First-principles data

Compound	Method	Remark	log10(kf/s⁻¹) at 200 °C	log10(kf/s⁻¹) at 300 °C	log10(kf/s⁻¹) at 400 °C	300 °C reverse rate constant per site at unit coverages, log10(k/s⁻¹)
CH3N(CH2)CH3* → CH3N(CH2)CH2* + H* on θ-CuAl2(101) (Al/Cu-terminated)	harmonic transition-state theory on rev-vdW-DF2	this method missed its lab check on barriers	3.7	5.5	6.8	8.6